* La2PSe in R-3m: r2SCAN meta-GGA optical transmission window width above the lowest-energy plasmon 0.58 eV, hyperbolic bandwidth 0.00 eV, C*ab 14, CIE L* 53, CIE a* -9, b* value -11
* NbMoSe4 in P-6m2: r2SCAN meta-GGA optical transmission window width above the lowest-energy plasmon 0.17 eV, hyperbolic bandwidth 0.23 eV, C*ab 5, CIE L* 70, CIE a* -4, b* value -2
* TiOF in Pmmn: r2SCAN meta-GGA optical transmission window width above the lowest-energy plasmon 0.21 eV, hyperbolic bandwidth 1.41 eV, C*ab 55, CIE L* 81, CIE a* -25, b* value 49
* Sn9Mg2O13 in C2/m: r2SCAN meta-GGA optical transmission window width above the lowest-energy plasmon 0.00 eV, hyperbolic bandwidth 1.02 eV, C*ab 14, CIE L* 67, CIE a* -8, b* value 12
* Sc2HCl2 in C2/m: r2SCAN meta-GGA optical transmission window width above the lowest-energy plasmon 0.33 eV, hyperbolic bandwidth 0.16 eV, C*ab 2, CIE L* 63, CIE a* -1, b* value -2
* TiSc4N5 in I4/mmm: r2SCAN meta-GGA optical transmission window width above the lowest-energy plasmon 0.33 eV, hyperbolic bandwidth 0.00 eV, C*ab 8, CIE L* 58, CIE a* -6, b* value -5
* ThSiTe in I4/mmm: r2SCAN meta-GGA optical transmission window width above the lowest-energy plasmon 0.00 eV, hyperbolic bandwidth 0.59 eV, C*ab 8, CIE L* 69, CIE a* -1, b* value -8
* In4AsSe3 in I4/mmm: r²SCAN+rVV10 optical transmission window width above the lowest-energy plasmon 0.00 eV, hyperbolic bandwidth 0.00 eV, C*ab 20, CIE L* 59, CIE a* -4, b* value -19
* Cs6Hg4Cd in P63mc: r²SCAN+rVV10 optical transmission window width above the lowest-energy plasmon 0.00 eV, hyperbolic bandwidth 0.00 eV, C*ab 8, CIE L* 65, CIE a* -7, b* value 4
* Sn5Sr3O12 in Ia-3d: r2SCAN meta-GGA optical transmission window width above the lowest-energy plasmon 2.93 eV, hyperbolic bandwidth 0.00 eV, C*ab 12, CIE L* 28, CIE a* -8, b* value -8
* Ba4SI3 in P2/c: r²SCAN+rVV10 optical transmission window width above the lowest-energy plasmon 2.19 eV, hyperbolic bandwidth 0.00 eV, C*ab 62, CIE L* 60, CIE a* 17, b* value 59
* Y5CSe4 in I4/m: r2SCAN meta-GGA optical transmission window width above the lowest-energy plasmon 0.00 eV, hyperbolic bandwidth 0.00 eV, C*ab 17, CIE L* 45, CIE a* 4, b* value -17
* HfLa4N5 in C2/m: r2SCAN meta-GGA optical transmission window width above the lowest-energy plasmon 0.37 eV, hyperbolic bandwidth 0.00 eV, C*ab 3, CIE L* 54, CIE a* -1, b* value -3
* TiSc2N3 in P-3m1: r2SCAN meta-GGA optical transmission window width above the lowest-energy plasmon 0.00 eV, hyperbolic bandwidth 0.25 eV, C*ab 4, CIE L* 52, CIE a* -2, b* value 3
* TiHfN2 in P4/mmm: r²SCAN+rVV10 optical transmission window width above the lowest-energy plasmon 0.00 eV, hyperbolic bandwidth 0.00 eV, C*ab 33, CIE L* 92, CIE a* -5, b* value 32
* Ta4N5 in I4/m: r²SCAN+rVV10 optical transmission window width above the lowest-energy plasmon 0.00 eV, hyperbolic bandwidth 0.77 eV, C*ab 8, CIE L* 85, CIE a* -3, b* value 8